DFT results

| formula | case | theory | remark | highest stable charge [e] | lowest stable charge [e] |
|---|---|---|---|---|---|
| diamond cubic Si | Li interstitial defect (Li(i)) | DD-RSH-CAM | a lower state may be missing; this method missed its lab check | 1 | 0.00 |